compound	case	functional	Hirshfeld charge of the ruthenium atom [e]	Hirshfeld charge of each terminal oxygen attached directly to the central ruthenium [e]	lowest Hirshfeld group charge among the hydroxyl ligands [e]	maximum Hirshfeld group charge q(OH) of an individual hydroxo ligand [e]
gaseous RuO2(OH)2	name: dihydroxodioxoruthenium	ωB97X-D3(BJ)	0.89	-0.29	-0.16	-0.15